Formula; Space group; Method; Volume per atom [Å³/atom]
Ge3Si3N8; Pm; PBE; 12
TiZr; Pmmn; PET-MAD-S 1.6 (machine-learned potential); 21
CoPt2Ni2 intermetallic; Imm2; PET-OMat-S (machine-learned potential); 13
TaWMo intermetallic; Fmm2; PBE; 17